HgFe2NbO6 (P-1) by r2SCAN+U => formation enthalpy -1.9 eV atom⁻¹